At the PBEsol ΔSCF on HSE06 geometries level, a Si atom (bonded to 3 O at 1.64 to 1.65 Å and 1 Si at 2.49 Å; 1.4 Å from the defect's centre; 4.1 Å into the amorphous SiO2 from the interface) at an O vacancy (charge 0; 5.2 Å into the amorphous SiO2 from the interface) in a stack of SiO2 on Si(001) (model 2) (remark: atoms' shifts narrowly missed their lab check; one small model of the interface; the frozen core made Si's shifts 12% too large in test molecules; includes this model's interface dipole) shows a Si 2p core-level shift relative to the mean binding energy inside defect-free Si of 3.31 eV, a silicon 2p chemical shift excluding final-state screening, referred to the average photoemission line inside the Si without the defect of 1.55 eV and a final-state contribution to the Si 2p core-level shift relative to the mean line inside defect-free Si of 1.76 eV.